## MgSiPAs [Cc]
rMS-RPBEl results
electron effective mass m*: 0.36 mₑ

## Ga4AlP3Sb2 [R3m]
HISS results
electron effective mass m*: 0.21 mₑ

## AgAuAl₂Se₄ [I4̄]
HSE06 results
electron effective mass m*: 0.14 mₑ

## KAg₂PO₃S [Cm]
r2SCAN+D3(BJ) results
electron effective mass m*: 0.34 mₑ